Simulation summary

When the gas-phase protolysis Mo((CH3)3CN)2Cl2 + HCOOH → Mo((CH3)3CN)2(HCOO)Cl + HCl is calculated with ωB97X-D3(BJ), the Mo-O distance (new bond in the first product) is 2.16 Å, the Mo-O Mayer bond order (new bond in the first product) is 0.89, the Hirshfeld charge on the Mo in the first product is 0.75 e, the H-Cl distance (new bond in the second product) is 1.28 Å and the H-Cl Mayer bond order (new bond in the second product) is 0.99.